{"compound": "GaAlB2O6", "space_group": "C2/c", "method": "r²SCAN", "magnetization M [μ_B/atom]": 0.00}
{"compound": "Mg1 O8 Sb2 Zr1", "space_group": "Immm, #71", "method": "r²SCAN", "K0 [GPa]": 182}
{"compound": "As1 Ba1 Na1 Se3", "space_group": "P-3, #147", "method": "r2SCAN+D3", "K0 [GPa]": 28}
{"compound": "CuZnAuSiTe4", "space_group": "I-4", "system": "temperature: 300", "method": "Boltzmann equation in PET-MAD, on a structure that the potential relaxed and DFT didn't", "coherence (tunnelling) conductivity normalised to total κL at room temperature (BTE, MLIP force constants) [%]": 10.62, "four-phonon scattering fraction for heat-carrying phonons at room temperature (BTE, MLIP) [%]": 22.0, "MFP below which phonons contribute 50% of κ_lat at room temperature (ML potential, BTE) [nm]": 13.4, "κph(300 K) along a from Boltzmann transport with a machine-learned force field [W/m·K]": 1.10, "MLIP-based phonon thermal conductivity in the b direction at room temperature from Boltzmann transport theory [W/m·K]": 1.10, "c-axis phonon thermal conductivity κph at room temperature (Boltzmann transport equation, MLFF) [W/m·K]": 0.81}
{"compound": "Mg1 Si1 Zn1", "space_group": "Cmmm, #65", "system": "(310) surface", "method": "r²SCAN", "remark": "perhaps lowered by a distortion", "surface energy [J m-2]": 0.42}
{"compound": "Bi1 Fe1 O6 W1", "space_group": "Pna2_1, #33", "method": "r2SCAN+U", "volume per atom [Å^3/atom]": 12.3}
{"compound": "κ-gallium oxide", "space_group": "Pna2_1, #33", "experimental value": "Ga2O3 (β, C2/m): electronic permittivity 3.53", "method": "r²SCAN", "high-frequency dielectric constant": 3.88, "frequency of the softest optical mode at the Brillouin-zone center [cm⁻¹]": 78, "highest zone-centre phonon wavenumber with the longitudinal-optical (LO) correction [cm⁻¹]": 778, "mean infrared-active phonon frequency [cm⁻¹]": 145}
{"compound": "SnTe", "space_group": "Pnma", "experimental value": "SnTe (rock salt): band gap 0.18 eV (300 K, direct)", "method": "r2SCAN+rVV10", "calculated bandgap energy [eV]": 0.29}
{"compound": "Ga1 Y1 Zn1", "space_group": "P6_3mc, #186", "method": "revTPSS", "calculated density [g/cm^3]": 6.36, "DOS at EF [per eV per atom]": 0.16}
{"compound": "Na1 S2 Sc1", "space_group": "R-3m, #166", "system": "temperature: 300, grain: 20", "method": "Boltzmann equation in r2SCAN+rVV10", "average lattice thermal conductivity at room temperature from the Boltzmann transport equation with r2SCAN [W/m·K]": 7.37, "smallest eigenvalue of the κL tensor at room temperature (r2SCAN-BTE) [W/m·K]": 3.81, "highest-to-lowest directional ratio of lattice thermal conductivity κl at room temperature obtained by solving the BTE with r2SCAN force constants": 2.40, "average phonon broadening relative to mode frequency at room temperature from the BTE with the r2SCAN functional [%]": 1.19, "r2SCAN BTE coherent share of κ_lat at room temperature [%]": 1.86, "mean phonon thermal conductivity κph at room temperature and 20 nm grain size calculated using r2SCAN with van der Waals corrections [W/m·K]": 4.1}
{"compound": "Au1 Cu1 Na2 O4", "space_group": "P2/m, #10", "system": "temperature: 300", "method": "Boltzmann equation in PET-MAD, on a structure that the potential relaxed and DFT didn't", "mean LTC at room temperature (phonon Boltzmann equation, machine-learned force field) [W/m·K]": 10.87, "lattice thermal conductivity along the most conductive direction at room temperature from the Boltzmann transport equation with a machine-learned potential [W/m·K]": 24.89, "smallest eigenvalue of κ_lat (ML potential, phonon BTE, T = 300 K) [W/m·K]": 2.57, "lattice thermal conductivity anisotropy ratio κ_max/κ_min at room temperature (BTE, machine-learned potential)": 9.67, "average lattice thermal conductivity without isotope scattering at room temperature from the Boltzmann transport equation with a machine-learned interatomic potential [W/m·K]": 10.93, "average fractional linewidth Γ/ω at room temperature from the phonon BTE with an ML potential [%]": 2.76}
{"compound": "Be7 Cd2 Te10 Zn1", "space_group": "P-4m2, #115", "method": "r2SCAN+rVV10", "volume per atom [Å^3/atom]": 25.3}
{"compound": "Be1 Cd1 Ge2 P4", "space_group": "I-4, #82", "method": "perturbation theory (r2SCAN)", "electronic relative permittivity εel provided to AMSET": 10.4}
{"compound": "Bi2 O5 Sr2", "space_group": "Pnma, #62", "method": "r²SCAN", "κL along the highest-κ direction at room temperature (r2SCAN, BTE) [W/m·K]": 3.84}
{"compound": "La2 Mo1 O6", "space_group": "I-42m, #121", "method": "r2SCANh", "high-frequency dielectric constant": 3.69, "frequency of the softest optical mode at the Brillouin-zone center [cm⁻¹]": 50, "highest zone-centre phonon wavenumber with the longitudinal-optical (LO) correction [cm⁻¹]": 987}
{"compound": "B1 Mo1 Re2", "space_group": "Cmcm, #63", "method": "PBEsol", "G [GPa]": 185, "Young's modulus E [GPa]": 475}
{"compound": "Ac2 Ge4 Pd1 Rh3", "space_group": "P-4m2, #115", "method": "linear response in r2SCAN", "electron-phonon coupling constant λ": 0.87}
{"compound": "Ba3 O9 Tb4", "space_group": "R32, #155", "method": "r²SCAN", "remark": "4f moments left out", "magnetization M [μ_B/atom]": 0.00}
{"compound": "Co1 Nb1", "space_group": "Pm-3m, #221", "method": "r²SCAN", "energy above the convex hull of competing phases [meV atom⁻¹]": -48, "DOS at EF [per eV per atom]": 0.37}
{"compound": "Cd1 In1 P1 S1", "space_group": "P3m1, #156", "system": "temperature: 300", "method": "r²SCAN", "c-axis phonon thermal conductivity κph at room temperature (Boltzmann transport equation, r²SCAN meta-GGA) [W/m·K]": 19.22}
{"compound": "pyrite-type osmium ditelluride", "system": "temperature: 600, bands: hse06, doping: 21", "method": "Boltzmann transport with scattering in proportion to the density of states (r2SCAN's bands fitted to HSE06's, with spin-orbit coupling)", "Seebeck coefficient at 600 K and a hole concentration of 10²¹ cm⁻³ with a scattering rate proportional to the density of states [uV/K]": 137}
{"compound": "cubic boron arsenide", "space_group": "F-43m, #216", "method": "r²SCAN", "calculated Kane energy at the minimum direct band gap [eV]": 12.80}
{"compound": "Fe2W3O8", "space_group": "Cc", "method": "r2SCAN+U", "calculated density [g/cm^3]": 8.86, "energy above the convex hull of competing phases [meV atom⁻¹]": 79}
{"compound": "Ba1 O2 S1 Sn1", "space_group": "P4/mmm, #123", "system": "(102) surface", "method": "r2SCAN+rVV10", "work function Φ [eV]": 5.14}
{"compound": "Bi1 In1 Li2 S4", "space_group": "P2/c, #13", "method": "r²SCAN", "G [GPa]": 34, "Young's modulus E [GPa]": 84}
{"compound": "Al1 Ca2 Ge1 O6", "space_group": "P2_1/c, #14", "method": "r2SCAN+rVV10", "calculated density [g/cm^3]": 4.46, "atomization energy per atom [eV per atom]": 5.68, "DOS at EF [per eV per atom]": 0.361}
{"compound": "Bi3 Pb1", "space_group": "P-3m1, #164", "method": "r2SCAN+rVV10", "magnetization M [μ_B/atom]": 0.00}
{"compound": "CmTiO3", "space_group": "Pnma, #62", "method": "r²SCAN", "calculated bandgap energy [eV]": 0.00}
{"compound": "Mg4 N12 P6 Te1", "space_group": "I-43m, #217", "method": "r²SCAN", "volume per atom [Å^3/atom]": 12.9}
{"compound": "GaAlGeSiAs2", "space_group": "P3m1", "method": "r²SCAN", "G [GPa]": 51, "Young's modulus E [GPa]": 125}
{"compound": "orthorhombic strontium stannate", "space_group": "Pnma, #62", "system": "(110) surface", "method": "r²SCAN", "surface energy [J m-2]": 1.34}
{"compound": "Ag3 Au3 In1", "space_group": "Cm, #8", "system": "(112) surface", "method": "r²SCAN", "surface energy [J m-2]": 0.82}